Calculated properties

When Au$_{6}$PtMn (C2/m, No. 12) is calculated with DFT (r2SCAN), the sizes of spin moments (with spin-orbit coupling, Mn) is 4.32 μB and the net spin moment (with spin-orbit coupling) is 4.46 μB per formula unit.
We ran DFT (r2SCAN) on NiScC$_{2}$ (Amm2, No. 38) and found that its energy of formation is -0.39 eV per atom.